Calculated properties

A Cl atom (in Cl2Hf; bonded to Hf; accepting an H bond from O) of the adsorbed product of the step O-H* + O-HfCl3* → (O)2HfCl2* + HCl (earlier: HfCl4 binds at O-H and loses Cl as HCl) on amorphous HfO2 with 6.7 OH per nm² (coverage 0.84 per nm²) was studied in r2SCAN ΔSCF on r2SCAN+rVV10 geometries (remark: not checked against measurements; one small patch, and a learned potential made the glass; the product may have lower forms), where its Cl 2p3/2 core-level shift (CLS) from the line of Cl bound to Hf in gas-phase HfCl4 equals -3.12 eV, its initial-state contribution to the Cl 2p3/2 core-level shift relative to Cl bonded to Hf in gas-phase HfCl4 equals -2.10 eV and its core-hole screening part of the Cl 2p3/2 CLS relative to Cl bonded to Hf in an isolated HfCl4 molecule equals -1.02 eV.
Within r2SCAN ΔSCF on r2SCAN+rVV10 geometries, a Cl atom (bonded to Mo; one of 2 alike) of intact adsorbed MoO2Cl2 on (3OH + H2O)/AlN(0001) with one adsorbate on each top-layer Al (θ = 1.00 nm⁻²) (remark: not checked against measurements; the slab has an unscreened polarization field; the surface is metastable, as it has a lower form; less sure, as electrons probably drifted into a level that the hole pulls down) is found to have a Cl 2p3/2 core-level shift (CLS) from the line of Cl bound to Mo in gas-phase MoO2Cl2 of -2.70 eV and a core-hole screening part of the Cl 2p3/2 CLS relative to Cl bonded to Mo in an isolated MoO2Cl2 molecule of -1.22 eV.
Within PBEsol ΔSCF on r2SCAN+rVV10 geometries, a Cl atom (bonded to Mo, and to 2 Rh of the surface; one of 2 alike) of intact adsorbed MoCl5 on adsorbate-free Rh(111) (θ = 1.01 nm⁻²) (remark: not checked against measurements; includes a rearrangement of the slab) is found to have a Cl 2p3/2 binding energy shift relative to Cl bonded to H in gas-phase HCl (work function of the adsorbate-free surface added) of -3.38 eV.
Within PBEsol ΔSCF on r2SCAN+rVV10 geometries, a Cl atom (bonded to W, and to Ir of the surface; Cl-W 2.78 Å, Cl-surface Ir 2.38 Å) of intact adsorbed WOCl4 on adsorbate-free Ir(111) (θ = 0.98 nm⁻²) (remark: not checked against measurements; partly dissociated, with a bond stretched by over 18%; at best metastable, as a reacted form is lower) is found to have a Cl 2p3/2 binding energy shift relative to Cl bonded to W in gas-phase WOCl4 (work function of the adsorbate-free surface added) of -2.53 eV.
A Cl atom (bonded to Ti of the surface) of the adsorbed product of the step TiCl4 → TiCl3* + Cl* on TiN(100) (clean surface) (θ = 0.86 nm⁻²) was studied in PBEsol ΔSCF on r2SCAN+rVV10 geometries (remark: not checked against measurements; not fully relaxed in its magnetic state; the product may have lower forms), where its Cl 2p3/2 binding energy shift relative to Cl bonded to Ti in gas-phase TiCl4 (work function of the adsorbate-free surface added) equals -5.12 eV.
Within r2SCAN ΔSCF on r2SCAN+rVV10 geometries, a Cl atom (in BCl2; bonded to B, and to Cu of the surface) of the adsorbed product of the step BCl3 → BCl2* + Cl* on bare Cu(111) (coverage 1.14 per nm²) (remark: not checked against measurements; the product may have lower forms) is found to have a Cl 2p3/2 binding energy shift relative to Cl bonded to B in gas-phase BCl3 (work function of the adsorbate-free surface added) of -2.93 eV, a Cl 2p3/2 BE shift, initial-state part (adsorbate-free surface WF added, reference: Cl bonded to B in gas-phase BCl3) of 0.00 eV and an electronic relaxation part of the work-function-corrected chlorine 2p3/2 XPS shift vs. Cl attached to B in BCl3 vapour (Φ of the adsorbate-free surface added) of -2.93 eV.
Within r2SCAN ΔSCF on r2SCAN+rVV10 geometries, a Cl atom (bonded to Si; accepting 2 H bonds from O) of intact adsorbed Si2Cl6 on β-Si3N4(0001) slab terminated by 6.0 OH and 6.0 NH per square nanometer of surface (θ = 0.67 nm⁻²) (remark: not checked against measurements; the surface is metastable, as it has a lower form; partly dissociated, with a bond stretched by over 18%; a bond of the surface opens) is found to have a Cl 2p3/2 core-level shift (CLS) from the line of Cl bound to Si in gas-phase Si2Cl6 of -2.69 eV, an initial-state contribution to the Cl 2p3/2 core-level shift relative to Cl bonded to Si in gas-phase Si2Cl6 of -1.36 eV and a core-hole screening part of the Cl 2p3/2 CLS relative to Cl bonded to Si in an isolated Si2Cl6 molecule of -1.33 eV.
A Cl atom (in ClSi; bonded to Si) of reacted SiCl2 (split into ClSi (on W) and Cl (on W)) on adsorbate-free W(110) (θ = 0.88 nm⁻²) was studied in r2SCAN ΔSCF on r2SCAN+rVV10 geometries (remark: not checked against measurements; other products may be lower), where its Cl 2p3/2 binding energy shift relative to Cl bonded to Si in gas-phase SiCl2 (work function of the adsorbate-free surface added) equals -2.27 eV, its Cl 2p3/2 BE shift, initial-state part (adsorbate-free surface WF added, reference: Cl bonded to Si in gas-phase SiCl2) equals 0.05 eV and its electronic relaxation part of the work-function-corrected chlorine 2p3/2 XPS shift vs. Cl attached to Si in SiCl2 vapour (Φ of the adsorbate-free surface added) equals -2.32 eV.
A Cl atom (bonded to Al of the surface) of reacted HfCl4 (split into Cl3Hf (on F) and Cl (on Al)) on fluorinated α-Al2O3(1-102) with 8.2 terminal and 8.2 bridging F per nm² (θ = 0.82 nm⁻²) was studied in PBEsol ΔSCF on r2SCAN+rVV10 geometries (remark: not checked against measurements; the surface is metastable, as it has a lower form; other products may be lower), where its Cl 2p3/2 core-level shift (CLS) from the line of Cl bound to Hf in gas-phase HfCl4 equals 1.60 eV.
Within RPBE ΔSCF on r2SCAN+rVV10 geometries, a Cl atom (bonded to Si and Co of the surface) of reacted WOCl4 (split into Cl2OW (on Co and Si), Cl (on Si) and Cl (on Co and Si)) on bare CoSi2(111), ending in a Si-Co-Si trilayer (coverage 0.91 per nm²) (remark: not checked against measurements; other products may be lower) is found to have a Cl 2p3/2 binding energy shift relative to Cl bonded to W in gas-phase WOCl4 (work function of the adsorbate-free surface added) of -2.11 eV.
A Cl atom (in Cl4Hf; bonded to Hf; Cl-Hf 2.37 Å) of reacted HfCl4 (turned into Cl4H2HfS (with H2S from the slab, on S and Zn)) on zinc-blende ZnS(110) with one H2S per outermost Zn, two thirds intact and one third as SH + H (θ = 0.82 nm⁻²) was studied in HSE06 ΔSCF on r2SCAN+rVV10 geometries (remark: not checked against measurements; the surface is metastable, as it has a lower form; other products may be lower), where its Cl 2p3/2 core-level shift (CLS) from the line of Cl bound to Hf in gas-phase HfCl4 equals -2.28 eV.
Within PBEsol ΔSCF on r2SCAN+rVV10 geometries, a Cl atom (bonded to Ta; Cl-Ta 2.34 Å; one of 4 alike) of intact adsorbed TaCl5 on Si0.5Ge0.5(100)-(2×1):H with one H per dimer atom (θ = 0.82 nm⁻²) (remark: not checked against measurements; one random arrangement of the alloy) is found to have a ΔBE Cl 2p3/2 vs. gaseous TaCl5 reference averaged over 5 Cl atoms bonded to Ta of -2.35 eV.
Within HSE06 ΔSCF on r2SCAN+rVV10 geometries, a Cl atom (bonded to Zn of the surface) of reacted Si2Cl6 (split into Cl5Si2 (on O) and Cl (on Zn)) on hydroxylated (0001) surface of wurtzite ZnO with 5.6 bridging OH groups per nm² (θ = 0.92 nm⁻²) (remark: not checked against measurements; the slab has an unscreened polarization field; other products may be lower) is found to have a Cl 2p3/2 core-level shift (CLS) from the line of Cl bound to Si in gas-phase Si2Cl6 of -5.01 eV.
A Cl atom (in Cl3Hf; bonded to Hf; Cl-Hf 2.37 Å) of the adsorbed product of the step HfCl4 → HfCl3* + Cl* on α-quartz SiO2(0001) with Si–O–Si bridges closing the surface and no hydroxyls (θ = 0.70 nm⁻²) was studied in PBEsol ΔSCF on r2SCAN+rVV10 geometries (remark: not checked against measurements; the product may have lower forms), where its Cl 2p3/2 core-level shift (CLS) from the line of Cl bound to Hf in gas-phase HfCl4 equals -1.97 eV.
Within r2SCAN ΔSCF on r2SCAN+rVV10 geometries, a Cl atom (bonded to B; Cl-B 1.90 Å; one of 2 alike) of intact adsorbed BCl3 on GaAs(110) (clean surface) (θ = 0.74 nm⁻²) (remark: not checked against measurements) is found to have a Cl 2p3/2 core-level shift (CLS) from the line of Cl bound to B in gas-phase BCl3 of -2.61 eV, an initial-state contribution to the Cl 2p3/2 core-level shift relative to Cl bonded to B in gas-phase BCl3 of -0.22 eV and a core-hole screening part of the Cl 2p3/2 CLS relative to Cl bonded to B in an isolated BCl3 molecule of -2.39 eV.
Within PBEsol ΔSCF on r2SCAN+rVV10 geometries, a Cl atom (bonded to Al of the surface) of the adsorbed product of the step TaCl5 → TaCl4* + Cl* on bare Al(111) (coverage 0.91 per nm²) (remark: not checked against measurements; the product may have lower forms) is found to have a ΔE_B(Cl 2p3/2) + Φ(adsorbate-free surface), relative to the average over 5 Cl bonded to Ta in gaseous TaCl5 of -3.74 eV.
A Cl atom (bonded to 2 Zr of the surface) of reacted WCl6 (split into Cl5W (on O and Zr) and Cl (on Zr)) on clean m-ZrO2(-111) (θ = 0.75 nm⁻²) was studied in HSE06 ΔSCF on r2SCAN+rVV10 geometries (remark: not checked against measurements; other products may be lower), where its Cl 2p3/2 core-level shift (CLS) from the line of Cl bound to W in gas-phase WCl6 equals -2.65 eV.
A Cl atom (bonded to Ta, and to Zn of the surface) of intact adsorbed TaCl5 on pristine am-InGaZnO4 surface (θ = 0.86 nm⁻²) was studied in PBEsol ΔSCF on r2SCAN+rVV10 geometries (remark: not checked against measurements; one small patch, and a learned potential made the glass; partly dissociated, with a bond stretched by over 18%; a bond of the surface opens), where its ΔBE Cl 2p3/2 vs. gaseous TaCl5 reference averaged over 5 Cl atoms bonded to Ta equals -1.02 eV.
Within HSE06 ΔSCF on r2SCAN+rVV10 geometries, a Cl atom (in Cl3Si; bonded to Si, and to Ti of the surface; Cl-Si 2.18 Å, Cl-surface Ti 2.66 Å) of the adsorbed product of the step Si2Cl6 → SiCl3* + SiCl3* (SiCl3 = trichlorosilyl) on bare rutile TiO2(110) (coverage 0.87 per nm²) (remark: not checked against measurements; the product may have lower forms) is found to have a Cl 2p3/2 core-level shift (CLS) from the line of Cl bound to Si in gas-phase Si2Cl6 of -1.71 eV.
Within HSE06 ΔSCF on r2SCAN+rVV10 geometries, a Cl atom (in AlCl2; bonded to Al, and to Ga of the surface) of reacted AlCl3 (split into AlCl2 (on Ga and O) and Cl (on Ga)) on bare β-Ga2O3(010) (coverage 0.73 per nm²) (remark: not checked against measurements; the surface is metastable, as it has a lower form; other products may be lower) is found to have a Cl 2p3/2 core-level shift (CLS) from the line of Cl bound to Al in gas-phase AlCl3 of -0.44 eV.